{"formula": "Sr3CaSe8", "sg": "P2", "case": "+0.8% uniaxial strain along [001]", "xc": "hybrid DFT (HSE06)", "longest distance from Se to its first shell of neighbours [Å]": 2.415, "mean transverse strain [%]": -0.352}